Task: estimate the r2SCANh result for LiNbO3-type ZnTiO3 [R3c].
Answer: low-frequency dielectric constant 32.6
In the lab, ZnTiO3 (R-3) shows a static permittivity of 21 (ceramic, microwave frequency).

Task: estimate the r2SCAN result for Y2Ti2O7 [P-1].
Answer: low-frequency dielectric constant 28.5

Task: estimate the r2SCAN result for GaHf2TaO8 [I-42m].
Answer: low-frequency dielectric constant 31.0

Q: What does r2SCAN give for BiGaO3 [Cm]?
A: The low-frequency dielectric constant is 35.7.

Q: What does PBEsol give for KLa5Ti5O18 [R3]?
A: The low-frequency dielectric constant is 87.1.

Q: What does r2SCAN+U, with HSE06's ε∞ give for FeScF5 [C2/c]?
A: The low-frequency dielectric constant is 9.7.

Task: estimate the r2SCAN result for scheelite DyVO4.
Answer: low-frequency dielectric constant 15.4

Task: estimate the r2SCAN result for ZnAl2GeN4 [I-42m].
Answer: low-frequency dielectric constant 8.8

Q: What does r2SCAN+U, with PBEsol+U's ε∞ give for NbMn2P12 [C2/c]?
A: The low-frequency dielectric constant is 22.5.

Task: estimate the HSE06 result for LiGeBO3 [P63].
Answer: low-frequency dielectric constant 4.9

Task: estimate the r2SCAN result for AlN [I-43d].
Answer: low-frequency dielectric constant 11.6
Experimentally, AlN (P63mc) has a static permittivity of 8.9 (at 1 GHz).

Task: estimate the HSE06+D3 result for RhTeI [R3m].
Answer: low-frequency dielectric constant 13.0